Calculated properties

With mBEEF, we obtain for Pd6Te [R-3m] an energy of formation of -0.21 eV per atom.
With MACE-MPA-0 (machine-learned potential), we obtain for ZnAu2O4 [I41/a] an energy of formation of -0.53 eV per atom.